First-principles data

amorphous InGaZnO$_{4}$ quenched at 270 K/ps, Zn atom (bonded to 4 O at 1.93 to 2.12 Å), defect-free, melt-quenched sample 1 by HSE06 on r²SCAN geometries (remark: such values missed their lab check; a learned potential made the glass) => C_Q(⁶⁷Zn) 21.8 MHz